First-principles data

With N12, we obtain for ZrNi₂Hg₃ (P6/mmm) a mean density of states in a window of roughly ±0.2 eV centred on E_F of 0.734 states/eV per atom.
With vdW-DF3-opt2, we obtain for Ti₄IrAg (P4/mmm) (P = 8 GPa) a mean density of states in a window of roughly ±0.2 eV centred on E_F of 0.515 states/eV per atom.
With vdW-DF-cx, we obtain for PtAg₂Cu₄ (I4/mmm) a mean density of states in a window of roughly ±0.2 eV centred on E_F of 0.321 states/eV per atom.
With HSE06, we obtain for MnCo4Al2In (Pmmm) a mean density of states in a window of roughly ±0.2 eV centred on E_F of 0.363 states/eV per atom, a spin polarization around the Fermi energy of -27.22 % and a largest on-site spin moment of 3.839 μ_B.